Simulation summary

C9H12Cl2CuN4 [P-1, No. 2] by r2SCAN+rVV10 => Bader partial charge averaged over Cu sites 1.06 e, Bader partial charge averaged over C sites 0.26 e, Bader partial charge averaged over N sites -0.85 e, Bader partial charge averaged over H sites 0.11 e, Bader partial charge averaged over Cl sites -0.64 e
YZr2Ni9 [P4/mmm, No. 123] by r2SCAN => Bader partial charge averaged over Y sites 1.50 e, Bader partial charge averaged over Zr sites 1.56 e, Bader partial charge averaged over Ni sites -0.51 e
AuAs [P42/mmc] by r2SCAN => Bader partial charge averaged over Au sites -0.18 e, Bader partial charge averaged over As sites 0.18 e
Mg6AlSn [Amm2, No. 38] by r2SCAN => Bader partial charge averaged over Mg sites 1.20 e, Bader partial charge averaged over Al sites -2.37 e, Bader partial charge averaged over Sn sites -2.63 e
Pa2CmO6 [P-3m1, No. 164] by r2SCAN => Bader partial charge averaged over Pa sites 2.85 e, mean net Bader charge per curium atom 2.16 e, Bader partial charge averaged over O sites -1.31 e
Ca3Cu2Zn2Bi4 [P-3m1, No. 164] by r2SCAN+rVV10 => Bader partial charge averaged over Ca sites 1.41 e, Bader partial charge averaged over Cu sites -0.29 e, Bader partial charge averaged over Zn sites 0.32 e, Bader partial charge averaged over Bi sites -1.08 e
ordered Hf0.5Zr0.5Cu3 [Pmm2, No. 25] by r2SCAN => Bader partial charge averaged over Hf sites 1.61 e, Bader partial charge averaged over Zr sites 1.59 e, Bader partial charge averaged over Cu sites -0.53 e
MoPt2Zn [P4/mmm, No. 123] by r2SCAN => Bader partial charge averaged over Mo sites 0.92 e, Bader partial charge averaged over Pt sites -0.74 e, Bader partial charge averaged over Zn sites 0.57 e
Pd2CuBi [Fm-3m, No. 225] by r2SCAN => Bader partial charge averaged over Pd sites -0.36 e, Bader partial charge averaged over Cu sites 0.20 e, Bader partial charge averaged over Bi sites 0.52 e
Mg5Au6Sn [Cmmm, No. 65] by r2SCAN => Bader partial charge averaged over Mg sites 1.63 e, Bader partial charge averaged over Au sites -1.43 e, Bader partial charge averaged over Sn sites 0.41 e
TiAgAu4 [Pmmm, No. 47] by r2SCAN => Bader partial charge averaged over Ti sites 1.51 e, Bader partial charge averaged over Ag sites 0.24 e, Bader partial charge averaged over Au sites -0.44 e
Ti5Ir4Pd [P4/mmm] by r2SCAN => Bader partial charge averaged over Ti sites 1.49 e, Bader partial charge averaged over Ir sites -1.56 e, Bader partial charge averaged over Pd sites -1.19 e